First-principles data

When Mo(i) diffusion in θ-alumina (C2/m, no. 12) (2+ charge state, unpaired electrons: 2) is calculated with r2SCAN, the energy barrier for migration along [0 1 0] is 0.83 eV, the upper-bound migration energy E_m parallel to the (1 0 0) plane is 1.82 eV and the upper-bound migration barrier for 3D percolation is 2.06 eV.

When Ge(i) diffusion in 4H-silicon carbide (neutral charge state) is calculated with r2SCAN (remark: this method missed its lab check), the migration energy within the (0 0 1) plane is 1.94 eV.

We ran RPA+ on r2SCAN's orbitals on indium-vacancy-assisted migration of indium-site magnesium in zinc-blende indium phosphide (4- charge state) (remark: The guest and the vacancy have formal charges of one sign, so they may repel, and be kept together only by the definition; In r2SCAN a form with the empty site further from the guest, or the host further rearranged, lies up to 0.2 eV below the lowest compact form; this method missed its lab check) and found that its migration energy barrier for 3D percolation is 1.62 eV.

We ran RPA+ on HSE06's orbitals on Al(i) diffusion in zinc-blende ZnSe (1+ charge state) (remark: this method missed its lab check) and found that its migration energy barrier for 3D percolation is 0.81 eV.

We ran RPA+ on HSE06's orbitals on As(i) diffusion in zinc-blende ZnS (1- charge state) (remark: this method missed its lab check) and found that its migration energy barrier for 3D percolation is 0.49 eV.

When Ag migration by the interstitial mechanism in GeO2 (rutile, charge +1) is calculated with CCSD(T) embedded in RPA+ (remark: this method missed its lab check), the migration energy barrier in the [0 0 1] direction is 0.19 eV.

When Ar(i) diffusion in zinc-blende gallium phosphide (F-43m, no. 216) (neutral charge state) is calculated with r2SCAN, the migration energy (E_m) for three-dimensional transport is 0.86 eV.

When indium-vacancy-assisted migration of indium-site calcium in bixbyite indium oxide (4- charge state) is calculated with RPA+ on r2SCAN's orbitals (remark: The guest and the vacancy have formal charges of one sign, so they may repel, and be kept together only by the definition; this method missed its lab check), the migration energy barrier for 3D percolation is 2.14 eV.